First-principles data

With GGA-PBE, we obtain for CuRu₂P₂I₂ [F4̄3m] a density of states within about 0.4 eV of the Fermi level of 0.439 states/eV per atom. Calculations on AgSn2SbBr8 [P4mm] with LDA (remark: doubtful) yield a density of states within about 0.4 eV of the Fermi level of 0.186 states/eV per atom. Measurements on Fe (fcc, Fm-3m) find an ordered moment of 0.7 μB (for Fe, metastable fcc phase). With LDA, we obtain for Fe [I4/mmm] (remark: doubtful) a density of states within about 0.4 eV of the Fermi level of 1.583 states/eV per atom and a largest spin moment on one atom of 0.001 μB. Calculations on LaOs4Sb12 [Im-3] (at 4 GPa) with GGA-PBE (remark: doubtful) yield a density of states within about 0.4 eV of the Fermi level of 0.317 states/eV per atom. Calculations on HfVO4 [P21/c] with GGA-PBE (remark: doubtful) yield a density of states within about 0.4 eV of the Fermi level of 0.423 states/eV per atom and a spin polarisation near the Fermi level of 99.22 %. With GGA-PBEsol, we obtain for ZrMo5N6 [C2/m] (+3% biaxial strain in the (010) plane) a density of states within about 0.4 eV of the Fermi level of 0.436 states/eV per atom and a mean in-plane stress, positive in tension of 19.91 GPa. With LDA, we obtain for HfZr₂NbO₈ [P4̄m2] (+1.5% biaxial strain in the (001) plane) (remark: doubtful: the average over energy may be far from the value at the Fermi level itself, and can even change the other way) a density of states within about 0.4 eV of the Fermi level of 0.252 states/eV per atom. With GGA-PBE, we obtain for Ta₂CN [Pmmn] a density of states within about 0.4 eV of the Fermi level of 0.366 states/eV per atom and an energy relative to the Pmmm order of 11.64 meV/atom. With LDA, we obtain for Ti₆AlSiC₄ [P6̄m2] a density of states within about 0.4 eV of the Fermi level of 0.301 states/eV per atom. Calculations on ZrTaNbN₃ [C2/c] with GGA-PBEsol yield a density of states within about 0.4 eV of the Fermi level of 0.347 states/eV per atom. With GGA-PBE, we obtain for HfTi₂Mo₃N₆ [P3m1] a density of states within about 0.4 eV of the Fermi level of 0.521 states/eV per atom. Calculations on Co₄NiSi₁₀ [R3̄m] (+2.4% biaxial strain in the (10-10) plane) with r²SCAN yield a density of states within about 0.4 eV of the Fermi level of 0.273 states/eV per atom, an energy relative to the unstrained cell of 13.89 meV/atom and a mean in-plane stress, positive in tension of 7.176 GPa. With GGA-PBE, we obtain for CuIn₂O₄ [Fd3̄m] a density of states within about 0.4 eV of the Fermi level of 0.492 states/eV per atom, a spin polarisation near the Fermi level of -76.32 % and a largest spin moment on one atom of 0.593 μB. Calculations on Zr₂Mo₅CrN₈ [P2/m] (at 9 GPa) with r²SCAN yield a density of states within about 0.4 eV of the Fermi level of 0.431 states/eV per atom. With GGA-PBEsol, we obtain for CoMgV₄O₈ [F4̄3m] (on the lattice of CoMgCr4O8) a density of states within about 0.4 eV of the Fermi level of 0.636 states/eV per atom, a spin polarisation near the Fermi level of -10.04 % and a largest spin moment on one atom of 2.215 μB. Calculations on WS₃ [P6/mmm] with PBE+D3(BJ) yield a density of states within about 0.4 eV of the Fermi level of 0.533 states/eV per atom and an energy relative to the P4/ncc structure of 301.7 meV/atom.